Computed values

* bcc Ta, Mn at a substitutional site complexed with a Ta vacancy, in the lowest form on its migration path: PBEsol (remark: this method missed its lab check) elastic dipole P, with Pij = P δij (positive for expansion of the host) -20.0 eV